Simulation summary

r2SCAN meta-GGA predicts that Be in P63/mmc (-1.2% uniaxial strain along [0001]) has a ρλ figure of merit for c-axis transport of 24.31 10⁻¹⁶ Ω m², a total energy per atom referenced to zero strain of 1.550 meV/atom and a uniaxial stress (tension positive) of -4.972 GPa.

DFT (PBEsol) predicts that Sc2PC2 in I4/mmm, No. 139 (at the lattice parameters of Sc2BC2) has a ρλ figure of merit for c-axis transport of 7.764 10⁻¹⁶ Ω m².

DFT (PBEsol) predicts that Al4Cu in I4/m, No. 87 has a ρλ figure of merit for c-axis transport of 5.921 10⁻¹⁶ Ω m².

r2SCAN meta-GGA gives MoWHfC2 in R3m, No. 160 a ρλ figure of merit for c-axis transport of 10.43 10⁻¹⁶ Ω m².

DFT (PBE) gives PtLi in P-6m2, No. 187 a ρλ figure of merit for c-axis transport of 32.12 10⁻¹⁶ Ω m².

DFT (PBEsol) predicts that TiSiN in I41md, No. 109 has a ρλ figure of merit for c-axis transport of 14.18 10⁻¹⁶ Ω m².

DFT (PBEsol) gives ordered Ti0.5Zr0.5N in P-6m2, No. 187 a ρλ figure of merit for c-axis transport of 8.081 10⁻¹⁶ Ω m².

DFT (PBEsol) gives PdVSi in P4/nmm, No. 129 (at the lattice parameters of TiPdSi) a ρλ figure of merit for c-axis transport of 27.86 10⁻¹⁶ Ω m².

r2SCAN meta-GGA gives CsCl-type RuZr (biaxially strained by +3% in the (001) plane) a ρλ figure of merit for c-axis transport of 18.16 10⁻¹⁶ Ω m², a total energy per atom referenced to zero strain of 36.81 meV/atom and an average in-plane stress (tensile positive) of 11.10 GPa.

DFT (PBEsol) predicts that rocksalt HfC in Fm-3m, No. 225 (uniaxial strain ∥ [001]: +3%) has a ρλ figure of merit for c-axis transport of 25.38 10⁻¹⁶ Ω m², a total energy per atom referenced to zero strain of 15.38 meV/atom and a uniaxial stress (tension positive) of 12.91 GPa.

r2SCAN meta-GGA predicts that Cu2CaSi2 in I4/mmm, No. 139 has a ρλ figure of merit for c-axis transport of 9.900 10⁻¹⁶ Ω m².

DFT (PBEsol) predicts that InBP2 in R-3m, No. 166 (remark: doubtful) has a ρλ figure of merit for c-axis transport of 6.488 10⁻¹⁶ Ω m².

r2SCAN meta-GGA gives Zn3Ni in P4/mmm, No. 123 (at the lattice parameters of NiCu3) a ρλ figure of merit for c-axis transport of 6.240 10⁻¹⁶ Ω m².

DFT (PBEsol) predicts that IrO2 in P42/mnm (at 4.5 GPa) has a ρλ figure of merit for c-axis transport of 15.31 10⁻¹⁶ Ω m².

r2SCAN meta-GGA predicts that hcp Li in P63/mmc has a ρλ figure of merit for c-axis transport of 9.567 10⁻¹⁶ Ω m².